Relaxed structures from a DFT study of Re on Mg's site in MgZnSe2 (P-4m2)

They can include metastable forms and reference structures, such as a clean host or a free molecule. Learned potentials proposed many of the starting structures, and made any amorphous part.

A periodic cell (Mg11ReSe24Zn12, charge -1, atomic moments summing to 1.6 μB), relaxed in r2SCAN+rVV10 with forces of up to 0.16 eV/Å left:
48
Lattice="-4.0806 -8.1612 -5.8158 4.0806 -8.1612 5.8158 -8.1612 4.0806 5.8158" pbc="T T T"
Zn -2.099 -10.147 -2.934
Zn -2.085 -6.187 -2.908
Zn -6.093 -6.099 -2.863
Se -2.044 -12.245 -1.584
Se -2.099 -4.099 -1.563
Se -2.03 -8.173 -1.464
Se -6.109 -8.144 -1.474
Se -6.161 -4.062 -1.46
Mg -4.026 -12.242 0.036
Mg 0.021 -8.17 0.045
Mg -8.175 -8.112 -0.006
Mg -8.302 -4.08 -0.031
Mg -4.098 -4.063 0.045
Mg -0.065 -3.92 -0.033
Mg -4.075 -8.165 0.062
Se -0.031 -10.332 1.418
Se -0.008 -6.025 1.447
Se -0.028 -14.436 1.531
Se -8.167 -6.092 1.545
Se -8.182 -2.058 1.532
Se -0.035 -1.845 1.477
Se -4.029 -10.209 1.589
Se -4.036 -6.114 1.584
Se -4.08 -2.035 1.585
Zn -6.115 -6.127 2.925
Zn -6.144 -2.025 2.918
Zn -2.01 -2.01 2.927
Zn -6.094 -10.275 2.965
Zn -1.956 -10.179 2.962
Zn -1.959 -6.157 2.969
Se 1.905 -8.219 3.861
Se -6.075 -8.185 4.298
Se -6.113 -4.076 4.311
Se -1.979 -4.071 4.307
Se -6.153 0.028 4.303
Se -6.387 -12.239 4.397
Se -1.829 -8.17 4.38
Re 3.486 -8.12 5.727
Mg -8.167 -8.353 5.754
Mg -3.962 -8.22 5.757
Mg -4.042 -4.084 5.8
Mg 0.462 -8.133 5.95
Se -4.006 -6.173 7.261
Se -3.996 -2.013 7.282
Se 0.007 -6.083 7.415
Zn -6.089 -6.294 8.521
Zn -6.063 -1.95 8.579
Zn -2.05 -6.047 8.781

A periodic cell (Mg11ReSe24Zn12, charge -2, atomic moments summing to 2.5 μB), relaxed in r2SCAN+rVV10:
48
Lattice="-4.0806 -8.1612 -5.8158 4.0806 -8.1612 5.8158 -8.1612 4.0806 5.8158" pbc="T T T"
Se -4.214 -6.099 -3.883
Zn -2.058 -10.251 -2.863
Zn -2.038 -6.099 -2.798
Zn -6.307 -6.043 -2.669
Se -1.934 -12.318 -1.511
Se -1.966 -8.189 -1.46
Se -6.174 -8.207 -1.448
Se -2.067 -4.02 -1.428
Se -6.422 -4.003 -1.318
Mg -3.993 -12.292 -0.025
Mg -8.234 -8.085 0.013
Mg -4.059 -8.146 -0.029
Mg -4.217 -4.029 -0.04
Mg 0.05 -8.29 0.083
Mg -0.024 -3.939 0.093
Mg -9.007 -3.926 0.284
Se 0.034 -10.454 1.423
Se -4.005 -10.214 1.441
Se -8.198 -6.05 1.527
Se -4.046 -6.083 1.481
Se 0.041 -6.125 1.483
Se -4.059 -2.018 1.547
Se 0.078 -1.804 1.493
Se -8.162 -1.936 1.623
Zn -6.118 -10.173 2.733
Zn -6.115 -6.059 2.836
Zn -1.958 -10.356 2.875
Zn 1.983 -10.185 2.9
Zn -1.991 -6.153 2.875
Zn 2.054 -6.206 2.943
Zn -6.1 -1.994 2.94
Zn -1.939 -2.017 2.851
Se -6.203 -12.258 3.937
Se -6.023 -8.142 4.122
Se -1.931 -8.222 4.23
Se 2.263 -8.198 4.327
Se -6.107 -4.067 4.284
Se -1.969 -4.101 4.257
Se -6.184 0.062 4.299
Mg -7.942 -8.827 5.651
Mg -4.032 -8.23 5.701
Mg 0.16 -8.187 5.751
Mg -4.032 -4.087 5.765
Re -7.751 -11.724 5.859
Se -4.171 -6.182 7.203
Se -4.137 -2.019 7.243
Se -0.001 -6.176 7.312
Zn -2.139 -6.188 8.561

A periodic cell (Mg23ReSe48Zn24, charge +1), relaxed in r2SCAN+rVV10:
96
Lattice="0 8.1612 11.6317 8.1612 -12.2419 0 8.1612 12.2419 0" pbc="T T T"
Mg 8.155 -4.09 0.002
Mg 4.08 0.002 0.028
Mg 8.157 0.007 0.004
Mg 12.229 0.005 0.034
Re 16.315 -0.001 0.006
Mg 4.088 4.092 0
Mg 8.157 4.1 0.009
Mg 12.227 4.093 0.001
Se 8.157 -10.307 1.461
Se 8.159 -6.149 1.52
Se 4.087 -2.044 1.519
Se 8.16 -2.044 1.522
Se 12.231 -2.044 1.521
Se 4.087 2.048 1.522
Se 8.158 2.054 1.531
Se 12.229 2.051 1.526
Se 4.079 6.124 1.527
Se 12.239 6.125 1.53
Se 8.158 6.161 1.526
Se 8.156 10.307 1.459
Zn 6.12 -6.122 2.898
Zn 10.2 -6.122 2.897
Zn 6.13 -2.04 2.912
Zn 10.188 -2.039 2.915
Zn 2.079 2.01 2.913
Zn 6.126 2.045 2.922
Zn 10.187 2.049 2.926
Zn 14.237 2.012 2.919
Zn 6.117 6.125 2.905
Zn 10.2 6.128 2.904
Zn 6.077 10.229 2.914
Zn 10.24 10.235 2.909
Se 6.113 -4.085 4.283
Se 10.203 -4.086 4.283
Se 2.038 -0.003 4.307
Se 6.112 -0.002 4.292
Se 10.202 0 4.293
Se 14.274 -0.003 4.309
Se 2.02 4.063 4.259
Se 6.108 4.094 4.294
Se 10.203 4.098 4.296
Se 14.294 4.065 4.263
Se 6.129 8.182 4.269
Se 10.182 8.191 4.264
Mg 8.158 -4.077 5.796
Mg 4.091 -0.006 5.839
Mg 8.156 0.014 5.808
Mg 12.221 -0.009 5.839
Mg 4.057 4.089 5.812
Mg 8.154 4.091 5.817
Mg 12.252 4.087 5.812
Mg 4.08 8.17 5.807
Mg 8.156 8.173 5.817
Mg 12.232 8.174 5.802
Mg 8.155 12.241 5.835
Mg 8.157 16.307 5.804
Se 8.158 -6.12 7.323
Se 8.162 -2.041 7.332
Se 4.074 2.049 7.339
Se 8.157 2.045 7.337
Se 12.242 2.047 7.339
Se 8.159 6.133 7.342
Se 8.159 14.288 7.344
Se 4.059 6.139 7.357
Se 12.254 6.142 7.351
Se 4.064 10.184 7.375
Se 8.16 10.201 7.354
Se 12.255 10.184 7.373
Zn 6.15 -1.993 8.714
Zn 10.173 -1.996 8.722
Zn 6.118 2.056 8.708
Zn 10.198 2.056 8.707
Zn 2.01 6.085 8.711
Zn 6.119 6.121 8.722
Zn 10.198 6.122 8.726
Zn 14.302 6.087 8.702
Zn 6.122 10.204 8.739
Zn 10.197 10.204 8.74
Zn 6.117 14.276 8.716
Zn 10.2 14.276 8.717
Se 6.108 0.013 10.107
Se 10.207 0.014 10.107
Se 2.044 4.078 10.107
Se 6.12 4.083 10.1
Se 10.191 4.082 10.101
Se 14.265 4.083 10.103
Se 6.097 8.16 10.111
Se 10.217 8.16 10.113
Se 6.123 12.248 10.107
Se 10.194 12.248 10.108
Se 1.921 8.162 10.176
Se 14.384 8.165 10.175
Mg 8.158 0.005 11.596
Mg 4.088 4.074 11.628
Mg 12.222 4.075 11.628
Mg 8.153 16.324 11.591

A periodic cell (Mg23ReSe48Zn24, charge -1, atomic moments summing to 1.4 μB), relaxed in r2SCAN+rVV10:
96
Lattice="0 8.1612 11.6317 8.1612 -12.2419 0 8.1612 12.2419 0" pbc="T T T"
Mg 4.055 -4.06 -0.001
Mg 8.152 -4.114 0.007
Mg 12.248 -4.065 0.003
Mg 12.358 -0.006 0.031
Mg 8.163 4.112 0.002
Mg 8.146 8.29 0
Se 8.189 -10.349 1.513
Se 8.158 -6.186 1.499
Se 8.155 -2.055 1.515
Se 4.048 -2.032 1.529
Se 12.255 -2.048 1.547
Se 4.076 2.043 1.533
Se 12.276 2.044 1.54
Se 8.169 2.055 1.512
Se 4.08 6.119 1.513
Se 12.239 6.122 1.509
Se 8.155 6.182 1.498
Se 8.127 10.353 1.509
Zn 6.123 -6.124 2.893
Zn 10.195 -6.129 2.894
Zn 6.1 -2.029 2.88
Zn 10.203 -2.036 2.892
Zn 2.019 2.028 2.921
Zn 6.121 2.039 2.888
Zn 10.219 2.041 2.882
Zn 14.348 2.022 2.917
Zn 6.123 6.123 2.897
Zn 10.193 6.132 2.889
Zn 6.151 10.212 2.936
Zn 10.137 10.225 2.901
Se 6.116 -4.074 4.263
Se 10.195 -4.081 4.27
Se 2.049 -0.001 4.329
Se 6.116 0.004 4.281
Se 10.203 0.007 4.278
Se 14.275 0.005 4.338
Se 2.046 4.09 4.292
Se 6.13 4.077 4.28
Se 10.188 4.083 4.268
Se 14.289 4.091 4.287
Se 6.124 8.14 4.302
Se 10.185 8.161 4.28
Mg 8.153 -4.079 5.795
Mg 4.081 0.008 5.822
Mg 8.159 0.01 5.795
Mg 12.236 0.004 5.82
Mg 0.005 4.077 5.809
Mg 4.084 4.093 5.814
Mg 8.163 4.095 5.821
Mg 12.236 4.073 5.79
Mg 4.077 8.155 5.807
Mg 8.16 8.157 5.83
Mg 12.232 8.155 5.796
Mg 8.165 12.233 5.838
Se 8.165 -6.126 7.301
Se 8.172 -2.026 7.291
Se 8.158 2.045 7.337
Se 12.237 2.048 7.346
Se 4.091 6.125 7.344
Se 12.214 6.104 7.312
Se 4.096 10.201 7.326
Se 12.233 10.199 7.324
Se 4.081 2.053 7.353
Se 8.167 6.126 7.374
Se 8.169 10.187 7.375
Se 8.163 14.286 7.354
Zn 6.135 -2.078 8.681
Zn 10.205 -2.066 8.701
Zn 6.123 2.028 8.735
Zn 10.196 2.039 8.73
Zn 6.115 6.127 8.744
Zn 14.278 6.124 8.666
Zn 2.03 6.183 8.712
Zn 6.115 10.185 8.739
Zn 10.22 10.191 8.746
Zn 6.12 14.285 8.734
Zn 10.201 14.309 8.746
Zn 10.214 6.133 8.751
Se 14.301 8.137 10.047
Se 6.128 -0.033 10.085
Se 10.198 -0.009 10.085
Se 2.028 4.12 10.099
Se 6.11 4.074 10.114
Se 10.198 4.078 10.117
Se 14.273 4.098 10.086
Se 1.948 8.188 10.11
Se 6.094 8.158 10.141
Se 6.116 12.238 10.111
Se 10.211 12.249 10.113
Se 10.243 8.164 10.151
Mg 8.165 -0.13 11.626
Mg 3.981 8.17 11.63
Mg 8.167 8.161 11.629
Re 16.249 8.169 11.583
Mg 4.063 12.228 11.628
Mg 12.262 12.225 11.63

A periodic cell (Mg23ReSe48Zn24, atomic moments summing to 0.8 μB), relaxed in r2SCAN+rVV10:
96
Lattice="0 8.1612 11.6317 8.1612 -12.2419 0 8.1612 12.2419 0" pbc="T T T"
Mg 8.164 -8.245 0.003
Mg 4.063 -4.07 0.004
Mg 8.154 -4.105 0.009
Mg 3.995 0.001 0.026
Mg 4.068 4.076 0
Mg 8.158 4.117 0.005
Se 8.22 -10.335 1.524
Se 8.159 -6.175 1.514
Se 4.064 -2.038 1.536
Se 8.162 -2.046 1.515
Se 12.269 -2.032 1.521
Se 4.076 2.046 1.53
Se 12.268 2.036 1.519
Se 8.164 2.058 1.512
Se 4.08 6.125 1.512
Se 12.237 6.121 1.514
Se 8.157 6.186 1.511
Se 8.204 10.349 1.513
Zn 6.117 -6.125 2.891
Zn 10.202 -6.12 2.892
Zn 6.117 -2.031 2.89
Zn 10.21 -2.029 2.882
Zn 2.068 2.027 2.946
Zn 6.123 2.046 2.894
Zn 10.211 2.043 2.883
Zn 14.309 2.01 2.908
Zn 6.119 6.13 2.893
Zn 10.197 6.129 2.892
Zn 6.143 10.237 2.911
Zn 10.209 10.226 2.948
Se 6.111 -4.078 4.267
Se 10.202 -4.071 4.263
Se 2.049 0.004 4.341
Se 6.114 0.007 4.282
Se 10.208 0.007 4.273
Se 14.27 0.004 4.332
Se 2.044 4.093 4.288
Se 6.12 4.09 4.284
Se 10.192 4.083 4.271
Se 14.291 4.068 4.265
Se 6.133 8.176 4.27
Se 10.185 8.158 4.289
Mg 8.156 -4.076 5.781
Mg 4.096 0.009 5.842
Mg 8.162 0.025 5.792
Mg 12.219 -0.012 5.841
Mg 4.081 4.102 5.828
Mg 8.159 4.093 5.819
Mg 12.238 4.072 5.796
Mg 4.08 8.167 5.799
Mg 8.153 8.164 5.828
Mg 12.236 8.16 5.805
Mg 8.162 16.304 5.802
Mg 8.158 12.233 5.851
Se 8.161 -6.125 7.299
Se 8.161 -2.027 7.297
Se 8.158 2.047 7.345
Se 12.239 2.044 7.349
Se 12.22 6.113 7.326
Se 12.232 10.193 7.347
Se 4.086 2.057 7.359
Se 8.149 6.129 7.362
Se 4.069 6.151 7.365
Se 4.058 10.178 7.37
Se 8.147 10.189 7.374
Se 8.158 14.286 7.357
Zn 10.16 -2.064 8.731
Zn 6.136 -2.02 8.678
Zn 6.125 2.039 8.74
Zn 10.197 2.037 8.731
Zn 2.006 6.146 8.724
Zn 6.109 6.125 8.75
Zn 10.197 6.12 8.735
Zn 14.285 6.092 8.659
Zn 10.198 10.201 8.741
Zn 6.119 14.287 8.737
Zn 10.201 14.291 8.738
Zn 6.103 10.196 8.751
Se 14.288 8.15 10.033
Se 6.128 -0.017 10.104
Se 10.191 -0.013 10.101
Se 2.031 4.101 10.103
Se 6.112 4.078 10.121
Se 10.194 4.077 10.113
Se 14.282 4.102 10.103
Se 6.065 8.16 10.135
Se 10.211 8.16 10.118
Se 6.114 12.247 10.116
Se 10.202 12.247 10.113
Se 1.892 8.162 10.182
Mg 12.24 4.089 11.627
Mg 8.145 8.165 11.626
Mg 12.272 8.163 11.627
Re 16.194 8.174 11.596
Mg 12.247 12.238 11.628
Mg 8.159 16.418 11.628

A periodic cell (Mg23ReSe48Zn24, charge +2, atomic moments summing to 0.9 μB), relaxed in r2SCAN+rVV10:
96
Lattice="0 8.1612 11.6317 8.1612 -12.2419 0 8.1612 12.2419 0" pbc="T T T"
Mg 8.156 -4.096 0.003
Mg 4.107 0.002 0.047
Mg 8.159 0.007 0.002
Mg 12.21 0.006 0.048
Mg 4.103 4.1 0.002
Mg 8.159 4.104 0.01
Mg 12.217 4.104 0
Re 8.156 12.239 0.004
Se 8.158 -10.349 1.464
Se 8.161 -6.162 1.523
Se 4.102 -2.05 1.51
Se 8.161 -2.046 1.515
Se 12.222 -2.049 1.509
Se 4.1 2.051 1.517
Se 8.159 2.056 1.526
Se 12.221 2.055 1.516
Se 4.08 6.124 1.531
Se 12.241 6.125 1.534
Se 8.159 6.171 1.529
Se 8.159 10.342 1.458
Zn 6.119 -6.122 2.896
Zn 10.202 -6.122 2.894
Zn 6.147 -2.039 2.916
Zn 10.177 -2.038 2.915
Zn 2.141 2.009 2.941
Zn 6.143 2.047 2.929
Zn 14.177 2.012 2.945
Zn 10.176 2.05 2.927
Zn 6.115 6.123 2.902
Zn 10.203 6.126 2.902
Zn 6.016 10.221 2.938
Zn 10.306 10.227 2.934
Se 6.116 -4.087 4.28
Se 10.206 -4.087 4.278
Se 2.037 -0.008 4.307
Se 6.112 -0.004 4.29
Se 10.206 -0.002 4.288
Se 14.277 -0.007 4.306
Se 2.021 4.059 4.257
Se 6.11 4.098 4.291
Se 10.204 4.099 4.29
Se 14.297 4.061 4.261
Se 6.134 8.184 4.268
Se 10.184 8.191 4.264
Mg 8.161 -4.077 5.785
Mg 4.103 -0.003 5.843
Mg 8.16 0.024 5.799
Mg 12.213 -0.007 5.841
Mg 4.064 4.085 5.812
Mg 8.157 4.091 5.815
Mg 12.248 4.082 5.809
Mg 4.077 8.169 5.803
Mg 8.158 8.174 5.822
Mg 12.241 8.171 5.8
Mg 8.155 12.237 5.846
Mg 8.159 16.294 5.801
Se 8.161 -6.12 7.323
Se 8.167 -2.042 7.332
Se 4.074 2.049 7.341
Se 8.159 2.043 7.335
Se 12.244 2.046 7.339
Se 8.16 6.133 7.342
Se 8.158 14.287 7.345
Se 4.058 6.141 7.359
Se 12.259 6.141 7.353
Se 4.068 10.181 7.377
Se 8.162 10.2 7.357
Se 12.256 10.181 7.376
Zn 6.149 -1.929 8.684
Zn 10.182 -1.931 8.693
Zn 6.122 2.067 8.703
Zn 10.197 2.069 8.7
Zn 2.016 6.025 8.688
Zn 14.302 6.016 8.677
Zn 6.124 6.118 8.723
Zn 10.196 6.12 8.726
Zn 6.128 10.204 8.745
Zn 10.196 10.208 8.744
Zn 6.115 14.258 8.71
Zn 10.201 14.262 8.711
Se 6.106 0.022 10.116
Se 10.217 0.026 10.116
Se 2.052 4.066 10.114
Se 6.126 4.083 10.098
Se 10.188 4.084 10.098
Se 14.261 4.066 10.111
Se 6.092 8.157 10.109
Se 10.226 8.16 10.108
Se 6.128 12.244 10.108
Se 10.192 12.247 10.108
Se 1.886 8.162 10.176
Se 14.429 8.165 10.168
Mg 8.161 0.023 11.579
Mg 4.103 4.062 11.626
Mg 12.208 4.063 11.625
Mg 8.156 16.299 11.571

A periodic cell (Mg23ReSe48Zn24, charge +3, atomic moments summing to 1.7 μB), relaxed in r2SCAN+rVV10:
96
Lattice="0 8.1612 11.6317 8.1612 -12.2419 0 8.1612 12.2419 0" pbc="T T T"
Mg 8.154 -4.106 0
Re 16.313 -0.001 0.004
Mg 8.157 4.109 0.018
Mg 4.123 0.001 0.058
Mg 12.192 0.002 0.06
Se 8.162 -10.364 1.447
Se 8.159 10.357 1.44
Se 8.159 -6.171 1.518
Se 4.112 -2.055 1.505
Se 12.207 -2.055 1.508
Se 8.16 -2.049 1.504
Se 8.16 2.049 1.519
Se 4.119 2.057 1.508
Se 12.201 2.059 1.508
Se 4.083 6.126 1.525
Se 12.235 6.126 1.525
Se 8.159 6.176 1.531
Zn 6.112 -6.114 2.877
Zn 10.206 -6.117 2.877
Zn 6.162 -2.036 2.914
Zn 10.158 -2.039 2.916
Zn 6.16 2.054 2.933
Zn 10.159 2.053 2.934
Zn 6.115 6.117 2.895
Zn 10.204 6.115 2.895
Zn 2.23 2.011 2.994
Zn 14.088 2.019 2.993
Zn 5.939 10.226 2.992
Zn 10.382 10.223 2.99
Se 6.113 -4.088 4.267
Se 10.204 -4.091 4.268
Se 2.03 -0.006 4.318
Se 6.107 -0.003 4.284
Se 10.211 -0.003 4.284
Se 14.286 0 4.316
Se 2.017 4.068 4.253
Se 6.114 4.101 4.293
Se 10.2 4.098 4.294
Se 14.295 4.073 4.256
Se 6.14 8.179 4.267
Se 10.174 8.18 4.265
Mg 8.158 -4.08 5.756
Mg 4.102 -0.011 5.847
Mg 8.159 0.022 5.779
Mg 12.215 -0.013 5.846
Mg 4.067 4.087 5.804
Mg 8.155 4.091 5.816
Mg 12.244 4.089 5.805
Mg 4.073 8.164 5.788
Mg 8.157 8.177 5.83
Mg 12.241 8.166 5.784
Mg 8.156 16.29 5.795
Mg 8.156 12.242 5.87
Se 8.158 -6.112 7.309
Se 8.162 -2.051 7.313
Se 4.077 2.048 7.33
Se 8.156 2.036 7.324
Se 12.238 2.048 7.327
Se 8.158 6.133 7.336
Se 12.239 6.149 7.348
Se 4.069 6.144 7.351
Se 4.077 10.168 7.371
Se 8.16 10.197 7.361
Se 12.243 10.168 7.371
Se 8.156 14.295 7.352
Zn 6.139 -1.844 8.623
Zn 10.184 -1.836 8.622
Zn 2.022 5.938 8.624
Zn 14.288 5.936 8.614
Zn 6.122 2.083 8.69
Zn 10.192 2.091 8.685
Zn 6.134 6.113 8.727
Zn 10.178 6.116 8.735
Zn 6.103 14.244 8.702
Zn 10.207 14.244 8.702
Zn 6.136 10.207 8.754
Zn 10.183 10.208 8.753
Se 6.098 0.038 10.112
Se 10.22 0.045 10.11
Se 2.055 4.049 10.111
Se 6.128 4.082 10.097
Se 10.184 4.084 10.099
Se 14.254 4.053 10.11
Se 6.088 8.155 10.102
Se 10.227 8.158 10.106
Se 6.13 12.244 10.109
Se 10.185 12.244 10.11
Se 1.863 8.158 10.196
Se 14.446 8.163 10.186
Mg 8.16 0.03 11.556
Mg 4.107 4.058 11.621
Mg 12.204 4.059 11.623
Mg 8.156 8.165 11.624
Mg 4.106 12.269 11.628
Mg 12.209 12.27 11.628
Mg 8.154 16.283 11.553

A periodic cell (Mg11ReSe24Zn12, charge +3, net moment 2 μB), relaxed in HSE06 with forces of up to 0.22 eV/Å left:
48
Lattice="-4.0806 -8.1612 -5.8158 4.0806 -8.1612 5.8158 -8.1612 4.0806 5.8158" pbc="T T T"
Zn -6.293 -6.164 -2.821
Se -2.086 -12.19 -1.518
Se -6.091 -8.184 -1.521
Se -2.049 -8.172 -1.488
Se -6.159 -4.106 -1.549
Se -2.099 -4.145 -1.541
Mg -4.131 -12.184 0.006
Mg -4.134 -4.138 -0.001
Mg -4.082 -8.182 0.054
Mg -8.12 -4.093 0.07
Se -0.014 -14.446 1.408
Se -0.001 -1.89 1.395
Se -8.12 -6.154 1.501
Se -4.069 -6.138 1.529
Se 0.023 -6.103 1.537
Se -4.111 -2.066 1.467
Se -8.138 -2.015 1.48
Se -4.092 -10.216 1.587
Se -0.003 -10.214 1.553
Zn -2.043 -10.188 2.944
Zn -6.144 -10.002 2.855
Zn -6.084 -6.094 2.914
Zn -2.041 -6.114 2.894
Zn -6.12 -2.073 2.896
Zn -2.211 -2.022 2.946
Zn -10.027 -6.072 2.964
Zn -10.038 -2.109 2.958
Se -2.017 -4.056 4.24
Se -6.099 -8.113 4.339
Se -1.961 -8.14 4.284
Se -6.132 -4.076 4.29
Se -6.106 -0.038 4.303
Se -6.303 -12.237 4.409
Se 2.212 -8.161 4.392
Mg -4.069 -4.067 5.746
Mg -8.18 -0.069 5.722
Re 4.069 -8.165 5.814
Mg -8.171 -8.097 5.751
Mg -4.014 -8.138 5.783
Mg -8.132 -4.082 5.834
Mg -4.062 -0.025 5.806
Mg -0.027 -8.139 5.897
Se -4.078 -6.087 7.305
Se -0.056 -6.064 7.346
Se -4.059 -2.067 7.328
Zn -6.091 -6.313 8.61
Zn -6.08 -1.854 8.621
Zn -2.098 -6.284 8.666

A periodic cell (Mg11ReSe24Zn12, charge -1, net moment 2 μB), relaxed in HSE06:
48
Lattice="-4.0806 -8.1612 -5.8158 4.0806 -8.1612 5.8158 -8.1612 4.0806 5.8158" pbc="T T T"
Zn -2.103 -10.192 -2.91
Zn -6.048 -6.127 -2.896
Zn -2.067 -6.119 -2.897
Se -2.037 -12.275 -1.553
Se -6.125 -8.155 -1.48
Se -2.029 -8.16 -1.502
Se -6.137 -4.081 -1.485
Se -2.061 -4.056 -1.524
Mg -4.045 -12.267 0.008
Mg -4.07 -8.161 0.008
Mg 0.001 -8.17 0.017
Mg -8.242 -4.071 -0.008
Mg -4.086 -4.064 0.021
Mg -0.026 -3.961 0.003
Se 0.027 -14.425 1.503
Se -0.021 -10.27 1.469
Se -4.044 -10.21 1.513
Se -8.191 -6.105 1.528
Se -4.076 -6.119 1.537
Se -0.018 -6.073 1.474
Se -8.174 -2.037 1.526
Se -0.036 -1.892 1.514
Se -4.073 -2.038 1.561
Zn -6.109 -10.219 2.879
Zn -2.014 -10.22 2.923
Zn -6.141 -6.111 2.904
Zn -2.018 -6.143 2.919
Zn -6.137 -2.012 2.91
Zn -2.007 -2.033 2.944
Se 2.055 -8.19 4.218
Se -6.202 -12.207 4.294
Se -6.112 -8.167 4.277
Se -1.975 -8.178 4.315
Se -6.122 -4.068 4.299
Se -2.014 -4.106 4.312
Se -6.144 0.042 4.29
Mg -8.162 -8.285 5.797
Mg -4.055 -8.182 5.787
Mg 0.122 -8.169 5.846
Re 4.008 -8.165 5.767
Mg -4.067 -4.088 5.807
Mg -4.104 0.024 5.815
Se -4.073 -6.141 7.301
Se -4.076 -2.035 7.303
Se 0.041 -6.128 7.358
Zn -6.131 -6.131 8.665
Zn -2.037 -6.059 8.707
Zn -6.129 -2.069 8.678

A periodic cell (Mg11ReSe24Zn12, charge -1, net moment 4 μB), relaxed in HSE06:
48
Lattice="-4.0806 -8.1612 -5.8158 4.0806 -8.1612 5.8158 -8.1612 4.0806 5.8158" pbc="T T T"
Zn -2.075 -10.208 -2.9
Zn -6.083 -6.105 -2.893
Zn -2.065 -6.106 -2.903
Se -2.029 -12.272 -1.538
Se -6.123 -8.154 -1.497
Se -2.037 -8.157 -1.516
Se -6.151 -4.068 -1.474
Se -2.057 -4.057 -1.519
Mg -4.047 -12.262 0.005
Mg -4.072 -8.157 0.004
Mg -0.005 -8.169 0.008
Mg -8.179 -8.14 -0.002
Mg -8.247 -4.071 0
Mg -4.085 -4.066 0.016
Mg -0.017 -3.976 -0.013
Se 0.002 -14.323 1.547
Se -0.014 -10.257 1.46
Se -4.053 -10.206 1.509
Se -8.178 -6.108 1.529
Se -4.075 -6.117 1.534
Se -0.021 -6.081 1.462
Se -8.173 -2.032 1.527
Se -4.069 -2.037 1.549
Se -0.007 -1.996 1.547
Zn -6.111 -10.232 2.896
Zn -2.012 -10.218 2.911
Zn -6.133 -6.117 2.907
Zn -2.015 -6.134 2.914
Zn -6.13 -2.021 2.906
Zn -2.009 -2.043 2.93
Se 2.038 -8.172 4.205
Se -6.172 -12.237 4.281
Se -6.107 -8.171 4.275
Se -1.982 -8.175 4.307
Se -6.122 -4.072 4.298
Se -2.028 -4.101 4.32
Se -6.133 0.023 4.287
Mg -8.154 -8.274 5.79
Mg -4.057 -8.176 5.789
Mg 0.112 -8.169 5.827
Re 4.012 -8.161 5.778
Mg -4.077 -4.087 5.821
Se -4.073 -6.144 7.311
Se 0.033 -6.133 7.341
Se -4.078 -2.029 7.311
Zn -6.137 -6.126 8.68
Zn -2.027 -6.082 8.713
Zn -6.141 -2.056 8.684

A periodic cell (Mg11ReSe24Zn12, net moment 1 μB), relaxed in HSE06:
48
Lattice="-4.0806 -8.1612 -5.8158 4.0806 -8.1612 5.8158 -8.1612 4.0806 5.8158" pbc="T T T"
Zn -2.029 -10.176 -2.867
Zn -6.101 -6.142 -2.893
Zn -2.006 -6.135 -2.855
Se -2.032 -12.255 -1.526
Se -6.124 -8.163 -1.492
Se -2.024 -8.161 -1.462
Se -6.165 -4.097 -1.507
Se -2.056 -4.062 -1.516
Mg -4.066 -12.25 0.001
Mg -4.084 -8.175 0.031
Mg -8.249 -4.085 0.003
Mg -4.105 -4.082 -0.001
Se 0.054 -14.388 1.537
Se -4.09 -10.227 1.545
Se -0.011 -10.246 1.502
Se -8.174 -6.117 1.527
Se -4.082 -6.12 1.528
Se 0.007 -6.074 1.496
Se -8.167 -2.042 1.516
Se -4.067 -2.035 1.517
Se 0.041 -1.9 1.502
Zn -6.155 -10.22 2.901
Zn -2.034 -10.221 2.913
Zn -6.128 -6.124 2.908
Zn -2.025 -6.118 2.894
Zn -6.12 -2.036 2.894
Zn -2.021 -2.012 2.902
Se 2.103 -8.181 4.219
Se -6.279 -12.251 4.335
Se -6.116 -8.176 4.284
Se -1.991 -8.164 4.28
Se -6.122 -4.077 4.285
Se -2.009 -4.068 4.269
Se -6.137 0.014 4.275
Mg -8.149 -8.233 5.812
Mg -4.055 -8.189 5.777
Mg 0.06 -8.159 5.805
Re 3.995 -8.137 5.802
Mg -8.134 -4.08 5.845
Mg -4.064 -4.078 5.774
Mg -4.107 0.023 5.804
Mg -8.166 0.086 5.806
Se -4.07 -6.135 7.272
Se 0.013 -6.124 7.344
Se -4.076 -2.036 7.29
Zn -6.102 -6.158 8.656
Zn -2.065 -6.11 8.699
Zn -6.103 -2.021 8.674

A periodic cell (Mg11ReSe24Zn12, net moment 5 μB), relaxed in HSE06 with forces of up to 0.15 eV/Å left:
48
Lattice="-4.0806 -8.1612 -5.8158 4.0806 -8.1612 5.8158 -8.1612 4.0806 5.8158" pbc="T T T"
Zn -2.018 -10.199 -2.872
Zn -6.131 -6.116 -2.878
Se -2.027 -12.261 -1.52
Se -6.122 -8.16 -1.509
Se -2.03 -8.161 -1.501
Se -6.148 -4.074 -1.492
Se -2.043 -4.062 -1.515
Mg -4.068 -12.249 -0.001
Mg -4.079 -8.163 0.011
Mg -8.214 -4.08 0.007
Mg -4.089 -4.079 0.003
Se -4.071 -10.207 1.516
Se -0.009 -10.231 1.489
Se -8.168 -6.118 1.525
Se -4.078 -6.119 1.524
Se -0.006 -6.092 1.483
Se -8.168 -2.038 1.52
Se -4.069 -2.036 1.522
Se 0.011 -14.273 1.584
Se 0.016 -2.034 1.565
Zn -6.126 -10.201 2.883
Zn -2.03 -10.214 2.909
Zn -6.122 -6.123 2.906
Zn -2.027 -6.123 2.899
Zn -10.172 -2.039 2.946
Zn -6.119 -2.037 2.896
Zn -2.043 -2.037 2.922
Se 2.014 -8.166 4.202
Se -6.138 -12.25 4.257
Se -6.118 -8.174 4.281
Se -2.016 -8.166 4.287
Se -6.118 -4.078 4.286
Se -2.031 -4.088 4.296
Se -6.127 0.009 4.279
Mg -8.149 -8.214 5.805
Mg -4.067 -8.178 5.788
Mg 0.041 -8.166 5.807
Re 4.006 -8.136 5.806
Mg -8.145 -4.082 5.826
Mg -4.074 -4.085 5.799
Mg -4.094 0.014 5.807
Mg -8.162 0.055 5.803
Se -4.077 -6.135 7.305
Se 0.019 -6.132 7.328
Se -4.079 -2.037 7.311
Zn -6.122 -6.155 8.671
Zn -2.041 -6.132 8.688
Zn -6.125 -2.014 8.675
